Calculated properties

Task: estimate the r2SCAN+rVV10 result for a threefold-coordinated Si atom with one dangling bond and three O neighbours, near the interface between SiO$_2$ and Si(110) (4.3 Å into the amorphous SiO2 from interface 2, total charge 0, reaction: Si-H + H2O → Si-OH + H2) (remark: one path at one site in one model; may include a change elsewhere in the stack; the reactants have a lower arrangement; not checked against measurements).
Answer: forward barrier 0.87 eV and reaction energy (final less initial state) -1.25 eV

Task: estimate the HISS result for near-interface trivalent silicon (two Si back bonds, one O back bond), HfSiO$_4$ on Si(001) (0.7 Å into the Si from interface 1, the upper (001) face of Si against HfSiO4, total charge 0, reaction: Si-H → H in one of that atom's back bonds) (remark: one path at one site in one model; the same calculation in HSE06 missed its lab check).
Answer: forward barrier 2.24 eV